HSE06 hybrid DFT run on wurtzite AlN with Mg on 4.17% of the cation sites and O on 4.17% of the anion sites, unstressed, disorder represented by a single Al46Mg2N46O2 quasirandom cell (remark: not checked against measurements) finished: lattice constant a = 3.113 Å, lattice constant c = 4.972 Å
DFT (PBEsol) run on YNi2Ge2 (I4/mmm, no. 139) finished: lattice constant a = 4.0105 Å, lattice constant c = 9.7092 Å; vs observed: a = 4.043, c = 9.763 Å (CeAl2Ga2 type)
r2SCAN meta-GGA run on polar Pca2₁ phase of HfO2 with 3.12 cat.% Al and 3.12 cat.% V, unstressed, disorder represented by a single Hf30AlVO64 quasirandom cell (remark: not checked against measurements) finished: lattice constant a = 5.269 Å, lattice constant b = 5.010 Å, lattice constant c = 5.047 Å
r2SCAN meta-GGA run on w-ZnO:Mg with Mg at 16.7% of cation sites, (0001)-oriented film at +2% biaxial strain, single Zn40Mg8O48 special quasirandom structure (remark: not checked against measurements) finished: lattice constant a = 3.306 Å, lattice constant c = 5.075 Å